Crystal  Symmetry  Theory  Heat of formation [eV/atom]
V₅Pb  #65  HSE06  0.1